GGA-PBE run on β-ZrNBr finished: density = 4.85 g/cm³, formation energy with respect to competing phases = -162 meV atom⁻¹, cohesive energy per atom = 5.94 eV/atom
GGA-PBE run on iron tungsten oxide Fe2WO6 in I41/amd finished: density = 2.86 g/cm³, formation energy with respect to competing phases = 19 meV atom⁻¹, cohesive energy per atom = 5.76 eV/atom
r²SCAN run on Ag4SiSe4 in P-43m finished: density = 6.12 g/cm³, cohesive energy per atom = 3.08 eV/atom, density of states at the Fermi energy = 0.167 per eV per atom
GGA-PBE run on Li4BeO3 in P-1 finished: density = 2.15 g/cm³, cohesive energy per atom = 4.47 eV/atom
r²SCAN run on MoO3-II in P21/m finished: density = 4.60 g/cm³, formation energy with respect to competing phases = 28 meV atom⁻¹, cohesive energy per atom = 5.58 eV/atom [expt.: MoO3 (molybdite, Pnma): density = 4.72 g/cm³ (calculated from X-ray cell); MoO3 (rhombic, Pnma): cohesive energy = 5.5367 eV per atom (0 K)]
r²SCAN run on Eu3SbN in Pm-3m finished: density = 7.79 g/cm³, cohesive energy per atom = 4.01 eV/atom, density of states at the Fermi energy = 0.60 per eV per atom
r²SCAN run on Pd2As2Se3 in Pmn21 finished: density = 5.59 g/cm³, cohesive energy per atom = 3.36 eV/atom
r²SCAN run on FeSeS in P213 finished: density = 6.35 g/cm³, cohesive energy per atom = 3.75 eV/atom
r²SCAN run on Li-Ti-Al compound Li2Ti3Al5 in P4/mmm finished: density = 3.13 g/cm³, formation energy with respect to competing phases = 46 meV atom⁻¹, cohesive energy per atom = 3.84 eV/atom, density of states at the Fermi energy = 0.46 per eV per atom
r²SCAN run on Hf9Re4Cu in P63/mmc finished: density = 14.81 g/cm³, formation energy with respect to competing phases = -58 meV atom⁻¹, cohesive energy per atom = 6.85 eV/atom, density of states at the Fermi energy = 0.62 per eV per atom
r²SCAN+U run on lithium molybdenum fluoride LiMoF4 in Pbcn finished: density = 4.18 g/cm³, formation energy with respect to competing phases = 12 meV atom⁻¹
GGA-PBE run on KCa2IO6 in P-31m finished: density = 2.82 g/cm³, cohesive energy per atom = 4.21 eV/atom
r²SCAN+U run on cobalt fluoride CoF4 in P-1 finished: density = 3.86 g/cm³, formation energy with respect to competing phases = 70 meV atom⁻¹
GGA-PBE run on K2ZrSe3 in C2/c finished: density = 3.37 g/cm³, cohesive energy per atom = 4.00 eV/atom
r²SCAN run on copper beryllium indium sulfide CuBeInS3 in Cc finished: density = 4.21 g/cm³, formation energy with respect to competing phases = 36 meV atom⁻¹, cohesive energy per atom = 3.96 eV/atom
r²SCAN+U run on AgFeF5 in C2/c finished: density = 4.35 g/cm³, formation energy with respect to competing phases = 19 meV atom⁻¹
r²SCAN+rVV10 run on potassium platinum antimonide KPtSb in P63/mmc finished: density = 6.68 g/cm³, formation energy with respect to competing phases = 135 meV atom⁻¹, cohesive energy per atom = 3.69 eV/atom, density of states at the Fermi energy = 0.74 per eV per atom
r²SCAN run on protactinium hafnium selenide PaHfSe4 in P2/m finished: density = 6.85 g/cm³, formation energy with respect to competing phases = 58 meV atom⁻¹, cohesive energy per atom = 5.35 eV/atom, density of states at the Fermi energy = 0.42 per eV per atom
r²SCAN+U run on CaFeSiO4 in Pnma finished: density = 3.57 g/cm³ [expt.: density = 3.564 g/cm³ (kirschsteinite, 298 K)]
r²SCAN+D4 run on scandium zirconium chloride ScZr2Cl3 in C2/m finished: density = 4.03 g/cm³, formation energy with respect to competing phases = 32 meV atom⁻¹, density of states at the Fermi energy = 0.09 per eV per atom
r²SCAN+U run on iron scandium oxide FeScO3 in Pnma finished: density = 4.79 g/cm³, formation energy with respect to competing phases = 49 meV atom⁻¹
r²SCAN+D3 run on I in I4/mmm finished: density = 5.44 g/cm³, formation energy with respect to competing phases = 131 meV atom⁻¹, density of states at the Fermi energy = 0.46 per eV per atom [expt.: I2 (orthorhombic, Cmce): density = 4.942 g/cm³]
r²SCAN+rVV10 run on Cu3In3SiSe8 in P-4 finished: density = 5.44 g/cm³, formation energy with respect to competing phases = 6 meV atom⁻¹, cohesive energy per atom = 3.64 eV/atom
HSE06+D3 run on thallium tin selenide Tl4SnSe3 in I4/mcm finished: density = 9.19 g/cm³, formation energy with respect to competing phases = 20 meV atom⁻¹ [expt.: Tl4SnSe3 (tetragonal, P4/ncc): density = 8.43 g/cm³ (calculated from lattice parameters, X-ray)]